Calculated properties

formula & case & theory & Hirshfeld atomic charge of Zr [e] & minimum Hirshfeld charge on a single Cl atom [e] & max. Hirshfeld charge on one Cl atom [e] & Hirshfeld charge on the 2-dimethylaminoethoxo ligand [e] & Hirshfeld spin population on the Zr atom & minimum Hirshfeld atomic spin population ρ$_{s}$(Cl) \\
\hline
gaseous ZrCl3(dmae)⁻ & doublet, anion of: trichloro(2-dimethylaminoethoxo)zirconium & ωB97X-D3(BJ) & 0.38 & -0.38 & -0.35 & -0.28 & 0.80 & 0.03 \\